Calculated properties

compound; space group; system; experiment; method; remark; result
FrMnBr3; P63/mmc; Cl substituting for Br, 1 in 18; -; DFT (r2SCAN); not the ground state; "lattice constant a 7.764 Å; cell parameter along the c axis 6.527 Å; average distance from the dopant site to its 2 nearest neighbors 2.528 Å; ΔV/V (per-atom volumes) -0.585 %"
InGa3Sc2N6; R3, No. 146; -; -; hybrid DFT (HSE06); -; calculated energy band gap 3.01 eV
GeO2; C2/m, No. 12; -; GeO2 (rutile, P42/mnm): bulk modulus 265 GPa (single crystal, isothermal, K' assumed 4, diamond anvil cell XRD); DFT (r2SCAN); -; bulk modulus 196 GPa
Y2H2BrI3; P3m1, No. 156; neutral Y vacancy defect (site 1 of 2), 32 atoms/cell; -; HSE06+D3(BJ); -; calculated HOMO-LUMO gap 0.000 eV
InSnBr3 (11-20); R3c, No. 161; film thickness 4.0 Å; -; HISS; doubtful: it includes the strain energy of another functional's geometry; E_surf 0.06 J/m^2
Ga3N2P; P3m1, No. 156; -; -; BEEF-vdW; -; electronic density of states near the Fermi level (within about 0.4 eV) 0.060 states/eV per atom
Mg5Sc3; Cmmm, No. 65; substitutional Ta on the Sc site (14-fold site), 1 of 12 replaced; -; optPBE-vdW; doubtful: it includes the strain energy of another functional's geometry; substitution energy E_sub 1.51 eV
SrScP (100); P4/nmm, No. 129; film thickness 10.4 Å; -; DFT (PBEsol); -; E_surf 0.88 J/m^2
NbSn4S8Se2; P-3m1, No. 164; substitutional Pb on the Sn site (next to 3 S and 3 Se), 1 of 16 replaced; -; HSE06+D3(BJ); doubtful: it includes the strain energy of another functional's geometry; substitution energy E_sub 1.57 eV
SrRh2B2N; I4/mmm; -; -; DFT (r2SCAN); -; "lattice constant a 3.852 Å; cell parameter along the c axis 10.15 Å"
CeGaO3; R-3c, No. 167; -; -; SevenNet-l3i5 (machine-learned potential); -; V/N 12.0 A^3/atom
Cs4TeHI; I4mm; -; -; DFT (PBEsol); -; bulk modulus 11 GPa